Calculated properties

| compound | symmetry | method | result |
|---|---|---|---|
| PtNi4Ge | No. 187 | MACE-MPA-0 (machine-learned potential) | lowest optical phonon at the zone centre (negative if imaginary) -32.14 cm⁻¹ |
| SbGaS2Te | No. 44 | PBE0 | computed band gap 1.00 eV |